{"compound": "CsAlSe2 (cesium aluminum selenide)", "space_group": "Ama2", "system": "(110) face, 13.8 Å slab", "method": "DFT (PBEsol)", "electron affinity [eV]": 2.68}
{"compound": "hcp Sn", "space_group": "P63/mmc", "system": "(11-20) surface, 11.8 Å film", "method": "WC", "remark": "doubtful", "density of states within about 0.2 eV of the Fermi level [states/eV per atom]": 0.593}
{"compound": "La2GeI2", "space_group": "R-3m", "system": "two-dimensional crystal, 3L", "method": "r²SCAN+D3(BJ)-ATM", "cleavage energy [J/m2]": 0.18}
{"compound": "Mg3Sn2ZnO6 (magnesium tin zinc oxide)", "space_group": "Pm", "system": "neutral O vacancy (next to 1 Mg and 3 Sn), 24-atom simulation cell", "method": "GW (G0W0 from PBE)", "calculated widest gap near the Fermi level [eV]": 1.013, "calculated gap between filled and empty levels [eV]": 1.013}